Simulation summary

1. wurtzite GaN [P63mc], interstitial Ru, charge +1, spin 1/2, about Cs symmetry, nucleus: N with 4 Ga at 1.92 to 2.03 Å and 1 Ru at 2.50 Å, 2.5 Å from the atom with the most spin: DD-PBE0 on HSE06 geometries (remark: this charge is never the stable one) isotropic ¹⁴N hyperfine coupling a 62.6 MHz, axial ¹⁴N hyperfine coupling b (A∥ = a + 2b) 5.67 MHz, net spin on the atom (in its Voronoi cell) 0.127 electrons